| crystal | symmetry | system | theory | result |
|---|---|---|---|---|
| tetragonal Ag₂Pt₃Zn | P4/mmm | - | DFT-r2SCAN | E_f -0.2 eV per atom |
| tetragonal ordered Mg₀.₅Zn₀.₅Zr₂ | P4/mmm | - | SevenNet-l3i5 (machine-learned potential) | bulk modulus K 77 GPa |
| orthorhombic MgSbS | Pmn2₁ | - | MACE-MPA-0 (machine-learned potential) | bulk modulus K 49 GPa |
| tetragonal MoPt | P4/nmm | - | DFT-r2SCAN | average volume per atom 15 Å3/atom |
| tetragonal Hf₂ZrNbN₄ | P4mm | - | DFT-PBEsol | average volume per atom 11 Å3/atom |
| trigonal ordered HfS₁.₂₅Te₀.₇₅ | P3m1 | - | DFT (LDA) | E_f -1.3 eV per atom |
| rhombohedral In₃BNSb₃ | R3m | - | DFT-PBEsol | DOS within ~0.2 eV of EF 0.333 states/eV per atom |
| tetragonal MoPtAl₂ | P4/mmm | under biaxial strain of -2% in the (001) plane | DFT-HSE06 | theoretical bandgap 0.0 eV |